Pmc21 MgZnO₂ doped with 1.3×10^21 cm^-3 W on Zn sites (6.25% substitution) (ordered alloy, periodic array of neutral dopants, at the undoped r2SCAN lattice, site symmetry 1, no spin-orbit coupling) was studied in TASK on r2SCAN geometries (remark: not checked against measurements; another form is close in energy, and other methods may prefer it), where its lowest maj.-spin W d-level centroid in the CB, E − E_VBM equals 3.96 eV, its lowest majority-spin conduction-band W d level, bottom relative to E_VBM equals 3.95 eV, its E_top − E_VBM of the lowest majority-spin W d resonance in the conduction band equals 3.97 eV, its electron filling of the lowest-lying majority-spin tungsten d level within the conduction band equals 0.0 % and its W character of the lowest majority spin W d-derived conduction-band level equals 75 %.